First-principles data

formula  symmetry  case  functional  remark  result  experiment
RbCaAs  P4/nmm  -  DD-RSH-CAM  -  calculated VBM–CBM gap 2.27 eV  -
ordered HgS0.75Te0.25  R3m, no. 160  -  Stillinger-Weber (force field)  without LO-TO splitting  highest optical phonon frequency at Γ 342 cm⁻¹  -
BeZnSn2N4  I-4  on the lattice of BeZnGe2N4  HSE06 hybrid DFT  -  calculated VBM–CBM gap 2.26 eV  -
NbSnZr  I4/mmm, no. 139  +2% biaxial strain in the (110) plane  DFT (PBEsol)  without LO-TO splitting  highest optical phonon frequency at Γ 234 cm⁻¹  -
CuLuO2  R-3m, no. 166  -  DD-RSH-CAM  -  calculated lowest direct band-gap energy E_dir 5.154 eV  -
AgLiTe2Zn  P3m1, no. 156  -  DFT (PBEsol)  doubtful  total (electronic + ionic) dielectric constant 20.2  -
Al3AsBP3  Pmm2, no. 25  +0.75% biaxial strain in the (001) plane  DD-RSH-CAM  -  calculated lowest direct band-gap energy E_dir 1.585 eV  -
fluorite-type O2Sn  Fm-3m, no. 225  -  DFT (PBEsol)  -  total energy with respect to the Cc structure -208.0 meV per atom  -
Hf4InSnN2  P-6m2  -  DFT-LDA  -  formation energy from the elements -1.41 eV atom⁻¹  -
Ag4PtSn  C2/m, no. 12  -  DFT (PBEsol)  doubtful  density of states N(E) averaged over approximately EF ± 0.2 eV 0.303 states/eV per atom  -
ThSi2-type YSi2  I41/amd  +3% biaxial strain in the (110) plane  optB88-vdW  -  density of states N(E) averaged over approximately EF ± 0.2 eV 0.346 states/eV per atom; strain energy 17.38 meV per atom; average of the two in-plane principal stresses (tension taken as positive) 4.541 GPa  -
AsNO  Cc, no. 9  -  DSH  -  calculated lowest direct band-gap energy E_dir 6.367 eV  -
BaCuSrZn  R3m, no. 160  -  HSE06 hybrid DFT  -  calculated VBM–CBM gap 0.00 eV  -
MoNbSi4V2  Pmm2, no. 25  -  DFT (PBEsol)  -  mass density 5.990 g/cm3; mean nearest-neighbour (NN) spacing 2.542 Å; length of lattice vector a 3.052 Å; b-axis lattice constant 7.781 Å; c 4.705 Å; average distance from the Nb site to its 12 nearest neighbors 2.749 Å  -
AuPtTi2  P4/mmm, no. 123  -  MS-PBEl  -  formation energy from the elements -0.71 eV atom⁻¹  -
Ca5S3SeTe  Cm, no. 8  -  r2SCAN meta-GGA  -  average distance from the Ca site to its 6 nearest neighbors 2.949 Å  -
MgSn2Te3  P-3m1, no. 164  -  MACE-MPA-0 (machine-learned potential)  -  lowest Γ-point phonon frequency excluding acoustic modes (imaginary reported as negative) 39.40 cm⁻¹  -
AuGaSe3Zn  Cm, no. 8  -  r2SCAN meta-GGA  -  mass density 6.580 g/cm3; mean nearest-neighbour (NN) spacing 2.438 Å; length of lattice vector a 13.47 Å; b-axis lattice constant 4.024 Å; c 5.870 Å; β (conventional cell) 115.5 deg  -
Ge2MgYZn  P3m1, no. 156  -  HSE06 hybrid DFT  -  density of states N(E) averaged over approximately EF ± 0.2 eV 0.338 states/eV per atom; VRH shear modulus G 29.21 GPa; VRH-averaged elastic modulus E 76.34 GPa; c11 111.0 GPa; c12 43.02 GPa; c13 46.95 GPa  -
N3Y4  I4/mmm, no. 139  -  DFT (PBEsol)  -  density of states N(E) averaged over approximately EF ± 0.2 eV 0.347 states/eV per atom  -
O5Sb2  Fdd2, no. 43  -1% biaxial strain in the (001) plane  r2SCAN meta-GGA  -  longest center-to-vertex distance in the Sb coordination polyhedron 1.978 Å  -
Sc2InAlN4  Pm  +2% uniaxial strain along [010], other dimensions held  HSE06 hybrid DFT  -  calculated lowest direct band-gap energy E_dir 3.167 eV  -
CsHO  Cmc21, no. 36  -1.5% biaxial strain in the (001) plane  r2SCAN+D3(BJ)  -  total (electronic + ionic) dielectric constant 10.7  -
ordered MgS0.5Te0.5  I-42d, no. 122  -  DFT (PBEsol)  -  VRH shear modulus G 14.45 GPa; VRH-averaged elastic modulus E 39.27 GPa; c11 57.26 GPa; c12 40.79 GPa; c13 41.03 GPa  -
FN3Sr  P21/m, no. 11  -  PET-MAD-S 1.6+D3(BJ) (machine-learned potential)  -  formation energy from the elements -1.48 eV atom⁻¹  -
Co2ScSn  Fm-3m, no. 225  -  r2SCAN meta-GGA  -  length of lattice vector a 6.179 Å; mass density 7.928 g/cm3; mean nearest-neighbour (NN) spacing 2.675 Å; shortest Sc–neighbor distance in the first coordination shell 2.675 Å; longest center-to-vertex distance in the Sc coordination polyhedron 2.675 Å  a = 6.19 Å (298 K)
HfO6SiZn2  R3, no. 146  -  HSE06 hybrid DFT  -  calculated VBM–CBM gap 5.38 eV  -
chalcopyrite GeMgP2  -  -  HSE06 hybrid DFT  -  calculated VBM–CBM gap 2.13 eV  GeMgP2 (sphalerite, F-43m): band gap = 2.0 eV
Fe2SiGe  P4/mmm  -  r2SCAN+SOC  -  density of states N(E) averaged over approximately EF ± 0.2 eV 0.160 states/eV per atom  -
CaTlInBr3Cl  Cm  -  optPBE-vdW  -  mixing energy relative to CaTlInBr4 and CaTlInCl4 in the Cm structure 7.956 meV per atom  -
AgRbSi2  P4/mmm, no. 123  -  DFT (PBEsol)  doubtful  total (electronic + ionic) dielectric constant 6.7  -
ZrCdGa2  P4/mmm  -  HSE06 hybrid DFT  -  density of states N(E) averaged over approximately EF ± 0.2 eV 0.260 states/eV per atom; ⟨vF⟩ 8.187 10⁵ m/s; VRH shear modulus G 55.66 GPa; VRH-averaged elastic modulus E 140.8 GPa; c11 168.3 GPa; c12 65.51 GPa  -